| crystal | symmetry | case | theory | mean electron mass [electron masses] |
|---|---|---|---|---|
| MgGeO3 | C2/m | biaxially strained by +1.5% in the (001) plane | GGA-PBE | 0.30 |
| Ti2N2Se | Cmc21 | - | GGA-PBEsol | 0.89 |